First-principles data

clean W(110), reaction Ru(tmm)(CO)3 → C7H5O3Ru* + H* (by C-H scission; Ru(tmm)(CO)3 = tricarbonyl(trimethylenemethane)ruthenium) at a full inhibitor layer of pyridine (bound by pyridine → C5H4N* + ½ H2; 4.7 per nm²), A = 1.48 nm² per cell; optB88-vdW//r²SCAN+rVV10 (remark: not checked against measurements; the inhibitors move aside, over an unknown barrier); ΔEr for forming the adsorbed products from the non-interacting reactants: 1.38 eV
reaction Ru(CH2CHCHCH2)(PhEt)* + O* → Ru(cyclo[C(CH2CH2)CHCHCHCHCH])(CH2CHCHCH2)* + OH* on Ru(10-15), PhEt: ethylbenzene; RPBE//rev-vdW-DF2 (remark: this method puts whole depositions too far uphill; a bond is so stretched that an adsorbate may be little more than its pieces); reaction energy at infinite separation of the adsorbed species: -0.68 eV
CHCHC(ads) → C2H2(ads) + C(ads) on mixed-terminated (Ni/Si) NiSi(111); r²SCAN+rVV10//rev-vdW-DF2 (remark: not checked against measurements; the surface itself rearranges); reaction energy at infinite separation of the adsorbed species: 0.05 eV
hydroxylated alpha-Al2O3 (0001) surface with 15.3 bridging OH groups per square nanometre, reaction O-H* + (O)2AlEt* → (O)3Al* + C2H6 (later ligand exchange; following O-H* + AlEt3 → O-AlEt2* + C2H6 and then O-H* + O-AlEt2* → (O)2AlEt* + C2H6; the grafted Al is bonded to one Al, two O and one OH of the surface), A = 1.37 nm² per surface cell; ωB97M-V//r²SCAN+rVV10 (remark: not checked against measurements); reaction energy including product desorption: 1.81 eV; reaction energy to the separated products at the best site found: 1.38 eV
the reaction Al(CH3)F* → Al(CH3)* + F* on Mo(111); optB88-vdW//rev-vdW-DF2 (remark: this method puts whole depositions too far uphill); reaction energy at infinite separation of the adsorbed species: 0.39 eV
Si(111) terminated with one Cl per outermost Si atom, etch step (*Si)3SiCl + Cl2(g) → (*Si)2SiCl2 + *SiCl (Cl2 breaking the Si-Si back bond), surface area of 1.15 nm² per cell; rev-vdW-DF2//r²SCAN+rVV10 (remark: not checked against measurements; a ligand bridges two atoms, which the equation doesn't show); reaction energy relative to the separated reactants: 1.03 eV
model SiOCH: methylated a-SiO2, 2.8 Si-CH3 nm⁻², 1.4 OH nm⁻², reaction imidazole → N2C3H3* + H* (by N-H scission, opening one of the surface's Si-O bonds), A = 1.45 nm² per cell; HSE06-D3(BJ)//r²SCAN+rVV10 (remark: not checked against measurements; one patch of a glass that a learned potential made; the slab may have a lower form); ΔEr for forming the adsorbed products from the non-interacting reactants: 0.92 eV
bond scission in Mo(HBr)(NH)Br2* to give Mo(NH)Br2* and HBr* on a β-Mo2N(001) slab terminated by Mo and N atoms; r²SCAN+rVV10//rev-vdW-DF2 (remark: this method puts whole depositions too far uphill); reaction energy at infinite separation of the adsorbed species: -0.17 eV